DFT results

Formula & Space group & Method & Remark & Result \\
\hline
Cd7ZnTe8 & F-43m & r²SCAN + SOC & The undoped crystal's own electrons and holes change the coefficient by 10 μV/K or more up to 10¹⁸ per cm³ at 900 K, and the second set's often at heavier doping and lower temperature too. Those values hang on the gap, and on giving electrons and holes the same relaxation time. r2SCAN usually makes a gap too narrow. HSE06 gives these bands a gap of 1.32 eV & undoped Seebeck coefficient with scattering by density of states (600 K) -807 μV/K; undoped Seebeck coefficient with scattering by density of states (900 K) -535 μV/K \\
BaMg2O3 & Immm & DFT-r2SCAN & - & strongest Raman line 320 cm-1; strongest Raman line percent of area 38; strongest Raman line efficiency 17 ×10⁻⁹ per cm per sr; total Raman efficiency 44 ×10⁻⁹ per cm per sr; mean electronic permittivity 3.54 \\